We ran r²SCAN+D3(BJ)-ATM on the (010) surface of monoclinic CdMgSeTe (Cc, No. 9) (13.2 Å thick film) and found that its conduction band minimum below the vacuum level is 3.7 eV. When a (001) film of CdNaO2Rb (≈7-Å-thick layer with the outermost Rb substituted by Tl, indices in the ordered crystal's lattice basis) is calculated with HLE17, the conduction band minimum below the vacuum level is 2.7 eV. When the (11-20) surface of SrMg2As2 (P-3m1) (17.6 Å film) is calculated with HSE06, the conduction band minimum below the vacuum level is 2.7 eV. When the (001) surface of monoclinic aluminum niobate (P2/c, No. 13) (12.2 Å thick film) is calculated with HSE06, the conduction band minimum below the vacuum level is 3.4 eV. When the (11-20) surface of trigonal As2AuLaZn (P3m1, No. 156) (8.6 Å thick film) is calculated with HSE06, the conduction band minimum below the vacuum level is 3.0 eV. We ran r2SCAN on the (100) surface of monoclinic CdHK2Sb (P21/m, No. 11) (7.1 Å thick film) and found that its conduction band minimum below the vacuum level is 0.9 eV. When the (11-20) surface of rhombohedral zinc selenide (R3m, No. 160) (6.0 Å thick film) is calculated with HSE06, the conduction band minimum below the vacuum level is 3.2 eV. In the lab, ZnSe (F-43m) shows an electron affinity of 3.9 eV. When the (11-20) surface of Cd3ZnS2Te2 (P3m1) (10.7 Å film) is calculated with HSE06, the conduction band minimum below the vacuum level is 3.8 eV.